First-principles data

Within ωB97M-V//ωB97X-D3(BJ), gaseous SiH3SiH2 is found to have a ground-state spin degeneracy 2S+1 of 2.

Within transition-state theory on ωB97M(2)//PBE0-D3(BJ), the gas-phase reaction MoEt6 + NH3 → MoEt5(NH2) + C2H6 (remark: not checked against measurements; the barrier from the reactants' complex may be much higher) is found to have a log10 of the reaction frequency per molecule (s⁻¹) in 100 Pa of co-reactant at 200 °C of -8.6, a log10 of the reaction frequency per molecule (s⁻¹) in 100 Pa of co-reactant at 300 °C of -6.6 and a log10 of the reaction frequency per molecule (s⁻¹) in 100 Pa of co-reactant at 400 °C of -5.2.

the reaction Cr(CO)$_6$(g) + e⁻ → Cr(CO)$_5$⁻(g) + CO(g) was studied in B2GP-PLYP-D3(BJ)//ωB97X-D3(BJ) (remark: not checked against measurements; spin-contaminated), where its reaction threshold energy from thermochemistry at 0 K equals 0.26 eV.

Within HSE06 hybrid DFT, interstitial boron within the layer of free-standing single-layer 2H-MoS$_2$ is found to have a highest accessible stable charge state q of 1 e and a most negative stable charge state of -1 e.

Within r2SCAN meta-GGA, the fcc Cu(111) / Ca-terminated CrB-type CaSi(010) junction (lowest layer listed first, 6 and 2 surface cells matched, strain within 1.9%, close-packed rows parallel) (remark: an idealized interface; a lower structure may exist) is found to have an interlayer separation at the Cu/CaSi interface, Cu underneath of 1.33 Å, a shortest Cu-Si distance between the lower Cu and the upper CaSi of 2.28 Å and a shortest Cu-Ca distance between the lower Cu and the upper CaSi of 2.75 Å.

Within rev-vdW-DF2, ring-closed C(CH$_2$CH$_3$)CH$_2$CH$_2$CH$_2$CH$_2$ adsorbed on the silicon-terminated (111) face of NiSi$_2$ is found to have a smallest bond length between C of the adsorbate and Si of the surface of 1.96 Å and a longest intra-adsorbate C-C bond length of 1.56 Å.

Within RPBE, a regular Si-O bond near the interface of amorphous ZrO2 on amorphous SiO2 (1.4 Å into the amorphous SiO2 from interface 1, total charge 0, reaction: Si-O + H2 → Si-H + H-O) (remark: one path at one site in one model; the products have a lower arrangement; not checked against measurements) is found to have a reverse energy barrier of 1.09 eV and a reaction energy ΔE$_r$ (E$_{FS}$ − E$_{IS}$) of 2.78 eV.

the aqueous conversion of [Co(C3H6NO2)(H2O)4]⁺ (octahedral, quartet, ligand bound by 1 amine N and 1 carboxyl O) to [Co(C3H6NO2)(H2O)3]⁺ (trigonal bipyramidal, quartet, ligand bound by 1 amine N and 1 carboxyl O) (balanced by liquid water; ligand, in any protonation state: L-alaninate) was studied in LC-ωPBE-D3(BJ)/SMD//B3LYP-D4 with no outer waters (remark: not checked against measurements), where its ΔG° at 25 °C equals 12.0 kJ/mol.

Zr on the Hf site in monoclinic hafnium dioxide (neutral, 1e20 defects/cm³, axes a < b < c) was studied in r2SCAN + T-matrix and Boltzmann transport (remark: this method missed its lab check; the host's anharmonic force constants fit less well than usual), where its lattice contribution to the thermal conductivity parallel to a at 300 K equals 12.8 W m-1 K-1, its phonon thermal conductivity in the b direction at 300 K equals 14.1 W m-1 K-1 and its κ$_{lat}$ normal to the ab plane at 300 K equals 10.8 W m-1 K-1.

An In atom (neighbours O at 2.12, 2.15, 2.17, 2.20 and 2.23 Å; nearest metal Zn at 3.17 Å; 4.34 Å from the defect) at interstitial H (charge 0; as H on metal; nearest metals Zn at 1.7 Å, Ga at 2.0 Å, Zn at 3.3 Å, Zn at 3.7 Å and In at 3.7 Å) in low-density a-InGaZnO$_4$ (ρ = 4.75 g/cm³) was studied in r2SCAN meta-GGA (remark: a learned potential made the glass; the structure isn't a minimum in HSE06; this form is never the stable one in HSE06), where its s contribution to the local spin moment in the PAW sphere equals -0.002 electrons, its p component of the local spin magnetization in the PAW sphere equals -0.001 electrons and its net spin of d character in the atom's projector augmented-wave sphere equals 0.000 electrons.

An O atom (neighbours Zn at 1.88 Å (which has 4 O), Zn at 1.98 Å (4 O), Zn at 2.05 Å (4 O), In at 2.28 Å (6 O)) in a-In-Zn-O (cation ratio In:Zn = 1:3) (quenched, defect-free, sample ID 3, 1 eV broadening applied, energy calibrant: measured ZnO peak) was studied in r2SCAN with a full core hole (remark: not checked against measurements; a learned potential made the glass), where its O K-edge absorption intensity at the top of peak 1 of 4 (as a cross section) equals 0.83 Mb, its O K-edge XAS peak cross-section (peak 2 of 4) equals 0.88 Mb, its σ$_{peak}$ (O K-edge XAS, peak 3 of 4) equals 0.40 Mb and its O K-edge XAS peak cross-section (peak 4 of 4) equals 0.37 Mb.

Within r2SCAN meta-GGA, an O atom (neighbours Ga at 1.82 Å (which has 3 O), Ga at 1.83 Å (4 O), Zn at 1.96 Å (4 O); 3.1 Å from the defect) at an O vacancy (charge +1; the missing O was bonded to 2 Ga and 1 Zn; nearest metals Ga at 1.9 Å, Ga at 1.9 Å, Ga at 3.5 Å, Ga at 3.6 Å and Zn at 3.6 Å) in a-Ga-Zn-O (cation ratio Ga:Zn = 1:1) (remark: not checked against measurements; a learned potential made the glass; the structure isn't a minimum in HSE06; this form is never the stable one in HSE06) is found to have an A$_{iso}$(¹⁷O) of -33.8 MHz, a smallest-magnitude ¹⁷O A-tensor principal component of -22.7 MHz, a principal value of A(¹⁷O) with the second-largest magnitude of -23.1 MHz and a ¹⁷O hyperfine tensor eigenvalue of greatest magnitude of -55.7 MHz.

The reaction C5H7O2* + H2 → Hacac + H* at a full inhibitor layer of acetylacetone (enol) (bound by Hacac → C5H7O2* + ½ H2; 2.7 per nm²) on pristine W(110) (lateral cell area 1.48 nm², under 10 Pa of gas) was studied in transition-state theory on r2SCAN+rVV10 (remark: this method missed its lab check on layers' densities and losses; the loss may only thin the layer), where its log10 of the net turnover frequency in s⁻¹ at 150 °C, neglecting competing reactions equals -22.6, its log10 of the net turnover frequency in s⁻¹ at 250 °C, neglecting competing reactions equals -14.3, its log10 of the net turnover frequency in s⁻¹ at 350 °C, neglecting competing reactions equals -9.5 and its log10 of the net turnover frequency in s⁻¹ at 450 °C, neglecting competing reactions equals -6.8.

Within r2SCAN meta-GGA, a Ca self-interstitial in calcium disilicide (CaSi$_2$) [No. 166] (remark: not checked against measurements) is found to have a saddle-point volume minus initial-state volume for a basal-plane jump of 5.6 Å3, a Vineyard attempt frequency in the basal plane of 66 THz and an unstable-mode frequency (magnitude) at the saddle point for a jump in the ab plane of 0.4 THz.

Y/Ga co-doped ZrO$_2$ (3.12/3.12 cat.%, antipolar o-phase, Pbca) with 1.56% of its O sites vacant for charge balance (zero stress, one Zr$_{30}$YGaO$_{63}$ special quasirandom structure (SQS)) was studied in HSE06 on r2SCAN+rVV10 geometries (remark: not checked against measurements), where its energy difference from the polar Pca2_1 phase, E − E(Pca2_1) equals -5.1 meV per formula unit.

Ru_2 cluster adsorbed on Ru(0001) (lowest-energy 2D structure, lying flat) was studied in r2SCAN+rVV10, where its shortest Ru-Ru internuclear distance in the cluster equals 2.53 Å, its closest contact with a surface Ru atom equals 2.34 Å, its cluster net charge from Bader analysis equals -0.07 e, its net Hirshfeld spin moment of the cluster equals 0.0 μB and its cluster–substrate binding energy excluding the relaxation of the detached cluster (positive = bound) equals 8.46 eV.

The mean line of the regular N atoms inside the GaN in a stack of Si$_3$N$_4$/GaN system (polar GaN orientations) was studied in HSE06 ΔSCF (remark: one small model of the interface), where its N 1s binding energy relative to the GaN VBM, calibrated to one measured peak equals 395.25 eV.

gaseous InH2(NH3)⁻ (in loosely held pieces, anion of: amminedihydridoindium) was studied in ωB97M-V//ωB97X-D3(BJ), where its spin degeneracy of the electronic ground state equals 1.

Within r2SCAN meta-GGA, an O atom (bonded to 2 Ga and 1 Zn; 3.55 Å from the defect) at an O vacancy (charge +2; the missing O was bonded to 1 Ga and 2 Zn; nearest metals Zn at 2.3 Å, Zn at 2.6 Å, Zn at 2.7 Å, Zn at 2.7 Å and Ga at 3.1 Å) in amorphous Ga-Zn oxide (Ga:Zn = 1:5) (remark: such values missed their lab check; a learned potential made the glass; includes a lasting rearrangement of the glass) is found to have a C_Q(¹⁷O) of 5.32 MHz and an EFG asymmetry parameter η of 0.42.

Al-doped 4H-SiC (P6₃mc, 1.56% of Si sites substituted, 7.6×10²⁰ cm⁻³) (neutral dopant in a periodic supercell, hexagonal site with 4 C neighbors, undoped r2SCAN lattice parameters, 3m site symmetry, without SOC) was studied in TASK on r2SCAN geometries (remark: the same calculation in HSE06 missed its lab check; another form is close in energy, and other methods may prefer it), where its optical effective mass of the valence-band holes equals 1.11 m_e and its bare plasma energy equals 0.970 eV.

Within r2SCAN on r2SCAN+rVV10 geometries, an Al atom (bonded to O and 2 C, and to O of the surface) of intact adsorbed AlMe2(OiPr) on (111) surface of iridium with 25% of its fcc hollows occupied by oxygen in a 2×2 superstructure (adsorbed at an areal density of 0.98/nm²) (remark: at best metastable, as a reacted form is lower) is found to have a net Bader charge of the aluminum atom in the ground state of 2.35 e, a Bader charge on Al in the core-hole state, including the charge of the hole of 2.56 e and a Bader electron gain ΔN of the adsorbate in response to core ionization (overestimates the transferred charge) of 0.39.

Within r2SCAN+rVV10, GaN (wurtzite), Ca content 16.7% and Si content 16.7% of cation sites ((0001) growth plane, -2% biaxial strain, disorder represented by a single quasi-random Ga$_{32}$Ca$_8$Si$_8$N$_{48}$ supercell) is found to have an average Bader charge of Ga of 1.65 e, an average Bader charge of Ca of 1.44 e, an average Bader charge of Si of 3.14 e and an average Bader charge of N of -1.86 e.

a single Rh adatom on bare rutile TiO2(110) (unreacted with the surface) was studied in DFT (PBEsol) (remark: the same calculation in r2SCAN+rVV10 missed its lab check; depends on the slab's thickness), where its energy released on adsorbing a free atom from vacuum (positive if exothermic) equals 3.20 eV.

the second transition state of attack by aqueous HF with H$_3$O⁺ on the SiO$_2$ model cluster Si(OH)$_3$-OSi(OH)$_3$ (Si–O cleavage pathway) (3 further explicit waters, etchant at 1 mol/L, its parts already together, associative path; at this point: 2 H transfers) was studied in B3LYP-D4/C-PCM, where its distance between the central Si and the leaving O equals 1.673 Å and its imaginary frequency (absolute value) equals 542 cm-1.

Zr$_4$CuP [No. 124] (structure optimized with r2SCAN) was studied in r2SCAN meta-GGA, where its average carrier speed at the Fermi level equals 3.32 ×10⁵ m/s.

Ni(CH$_2$CHCH$_2$)$_2$ + HCOOH → Ni(CH$_2$CHCH$_2$)(HCOO) + CH$_3$CHCH$_2$ (gas-phase protonolysis) was studied in ωB97M-V//ωB97X-D3(BJ) (remark: this method missed its lab check on activation energies), where its enthalpic barrier at 298 K from infinitely separated reactants along the singlet reaction path equals 34.6 kJ/mol.

The initial uptake of tricarbonyl(2,3-dimethylbutadiene)ruthenium with no inhibitor on uncovered Ru(0001) compared with a SiOCH surrogate, methylated amorphous SiO$_2$ carrying 2.8 Si-bound CH$_3$ and 1.4 OH per nm² (under 10 Pa of precursor) was studied in transition-state theory on r2SCAN+rVV10 (no better than guessing on published processes) (remark: this method missed its lab check on sticking probabilities; first steps on ideal surfaces, not a film's selectivity; one patch of a glass that a learned potential made; the limits are for a further step that takes 1 s or no time; the slab may have a lower form; this approach missed its lab check on selectivity; uptake on Ru(0001) may be too high; uptake on SiOCH may be too low), where its lower bound on the base-10 logarithm of the uptake rate on Ru(0001) relative to SiOCH at 250 °C equals 12.0, its lower bound on the base-10 logarithm of the uptake rate on Ru(0001) relative to SiOCH at 350 °C equals 11.1, its upper bound on log10 of the uptake-rate ratio, Ru(0001) to SiOCH, at 250 °C equals 13.6 and its upper bound on log10 of the uptake-rate ratio, Ru(0001) to SiOCH, at 350 °C equals 13.7.

Within HSE06 hybrid DFT, N on O's site in cubic Sc2O3 [Ia-3] (in its lowest form at each charge) (remark: the supercell may bias an open shell's anisotropy; not checked against measurements) is found to have a formation enthalpy change ΔH$_f$ of the defect (q = +2, E$_F$ = E$_{VBM}$) at -1.5% hydrostatic volumetric strain of 94 meV, a formation enthalpy change ΔH$_f$ of the defect (q = +2, E$_F$ = E$_{VBM}$) at +1.5% hydrostatic volumetric strain of -96 meV, an E$_f$(ε) − E$_f$(0) for charge state q = +2 with E$_F$ at the VBM, biaxial strain ε = -2% in the (001) plane, most favorable orientation of 8 meV, an E$_f$(ε) − E$_f$(0) for charge state q = +2 with E$_F$ at the VBM, biaxial strain ε = +2% in the (001) plane, most favorable orientation of -108 meV, a formation energy at -1% strain under [110] uniaxial stress relative to the unstrained crystal, charge state +2, energetically most favourable orientation, Fermi level at the valence band maximum of -27 meV and a formation energy at +1% strain under [110] uniaxial stress relative to the unstrained crystal, charge state +2, energetically most favourable orientation, Fermi level at the valence band maximum of -32 meV.

The reaction O-H* + Si2H6 → O-SiH2(SiH3)* + H2 on amorphous Si2N2O with 1.7 NH2, 3.4 OH and 3.4 NH per nm² (1.18 nm² cell, gas at 10 Pa) was studied in transition-state theory on optB88-vdW//r2SCAN+rVV10 (remark: r2SCAN+rVV10 missed its lab check on sticking probabilities; its edge-sharing tetrahedra may be unusually reactive; one patch of a glass that a learned potential made; the slab has a lower form), where its log10 of the net turnover frequency in s⁻¹ at 150 °C, neglecting competing reactions equals -9.5, its log10 of the net turnover frequency in s⁻¹ at 250 °C, neglecting competing reactions equals -7.6, its log10 of the net turnover frequency in s⁻¹ at 350 °C, neglecting competing reactions equals -6.2 and its log10 of the net turnover frequency in s⁻¹ at 450 °C, neglecting competing reactions equals -5.3.

Within transition-state theory on r2SCAN+rVV10, the reaction Si2Cl6 → Si(SiCl3)Cl2* + Cl* at a full inhibitor layer of butanethiol (bound by BuSH → C4H9S* + ½ H2; 6.1 per nm²), less one molecule per cell, on pristine Cu(111) (lateral cell area 1.48 nm², under 10 Pa of gas) (remark: not checked against measurements; a product has no bond to the surface, and might desorb; the product can fall back, so it assumes a further step that takes 1 s; with estimated vibrations) is found to have a log10 of the net turnover frequency in s⁻¹ at 250 °C, neglecting competing reactions of -15.7, a log10 of the net turnover frequency in s⁻¹ at 400 °C, neglecting competing reactions of -15.0 and a log10 of the net turnover frequency in s⁻¹ at 550 °C, neglecting competing reactions of -14.5.

Within r2SCAN-D4//ωB97X-D3(BJ), the gas-phase dissociative electron attachment e⁻ + BiOCl → BiCl⁻ + O (remark: not checked against measurements) is found to have a reaction threshold energy from thermochemistry at 0 K of 1.90 eV.

A missing Al atom paired with a H interstitial in 2H-aluminium nitride (charge +1, spin 3/2, about Cs symmetry, nucleus: Al with 4 N at 1.87 to 1.88 Å, 1.88 Å from the atom with the most spin, mean of 2 alike, the lower in isotropic coupling's size of 2 such) was studied in r2SCAN on HSE06 geometries (remark: a state with opposed spins is lower; the ground state is unsure), where its integrated spin magnetization in the atom's Voronoi volume equals -0.002 electrons.